compound & symmetry & case & theory & result & experiment \\
\hline
V4SnO12 & C2, no. 5 & Cr(Sn) defect & the study of a defect (r2SCAN, along one configuration coordinate) & defect luminescence FWHM at 300 K 0.57 eV; Huang–Rhys parameter S of the defect center 5.9 & - \\
AlPd & P2_13, no. 198 & - & DFT (LDA) & density 7.97 g cm⁻³; energy relative to competing phases -99 meV atom⁻¹; density of states at the Fermi level 0.25 per eV per atom & AlPd (rhombohedral, R-3): density = 7.75 g/cm³ (298 K, X-ray density, X-ray diffraction) \\
K3TaO8 & I-42m, no. 121 & - & DFT-r2SCAN & bulk modulus B 38 GPa & - \\
ordered Hf0.25Ti0.75O2 & P2/c, no. 13 & In(Ti) defect & the study of a defect (r2SCAN, against HSE06's band edges, with one trapped carrier's self-interaction removed) & formation energy of the defect with the Fermi level at mid-gap, under growth conditions that favour it 0.25 eV; ΔHf of the defect at EF = E_VBM + Eg/2 on its energetically preferred site, in its most favorable growth limit 0.25 eV & - \\